Calculated properties

ordered Cd0.2Hg0.8Se0.8Te0.2 (Cm, monoclinic)
functional: MACE-MPA-0 (machine-learned potential)
shear modulus (Hill average): 13.46 GPa
Young's modulus (Hill average): 36.13 GPa
Poisson's ratio (Hill average): 0.342
longitudinal speed of sound in a polycrystal: 2.826 km/s
transverse speed of sound in a polycrystal: 1.384 km/s
elastic Debye temperature: 145.6 K

ZnSnAsSb (I212121, orthorhombic)
functional: DFT-PBEsol
volume: 28 Å³/atom

InGa3N3As (P3m1, trigonal)
functional: DFT-PBEsol
formation energy: -0.1 eV/atom

CePdBi (P63/mmc, hexagonal)
functional: PBEsol+SOC
net magnetic moment: 0.3 μB/atom

ZrTiCu (I4mm, tetragonal)
functional: MS-B86bl
volume: 17 Å³/atom

Sc4RuCo (I422)
functional: DFT-r2SCAN
lattice constant a: 6.311 Å
lattice constant c: 5.774 Å
density: 4.907 g/cm³
mean distance to the nearest neighbour: 2.732 Å

Cd3Zn3S2Te4 (Cm, monoclinic)
functional: DFT-r2SCAN
formation energy: -0.6 eV/atom

Ti6PdSb (Pm-3)
functional: DFT-PBEsol
density of states within about 0.2 eV of the Fermi level: 0.978 states/eV per atom
shear modulus (Hill average): 64.56 GPa
Young's modulus (Hill average): 167.5 GPa
elastic constant C11: 237.4 GPa
elastic constant C12: 87.72 GPa
elastic constant C44: 58.48 GPa

LiTaRuSi (F-43m, cubic)
functional: DFT-HSE06
theoretical smallest direct gap: 2.274 eV

GaB2P2Sb (P3m1)
functional: HISS
lowest optical phonon at the zone centre (negative if imaginary): 95.69 cm⁻¹

ordered HgS0.8Te0.2 (I-4m2, tetragonal)
functional: SevenNet-0 (machine-learned potential)
bulk modulus: 44 GPa

BaSeWO6 (P3)
functional: DFT (LDA)
remark: doubtful
hole mass (harmonic mean over directions): 3.666 m_e

CsKPdICl3 (Pm, monoclinic)
functional: r²SCAN+rVV10
remark: doubtful: it includes the strain energy of another functional's geometry
formation energy: -1.6 eV/atom

Ba2LaAsO6 (Fm-3m, cubic)
functional: DFT-PBEsol
mean electron effective mass: 0.52 m_e

ScTi2N3 (Immm)
functional: DFT-PBEsol
remark: without LO-TO splitting
highest zone-center phonon frequency: 616 cm-1

ordered In0.75Ga0.25P0.75Sb0.25 (Pmm2, orthorhombic)
functional: DFT-r2SCAN
formation energy: -0.3 eV/atom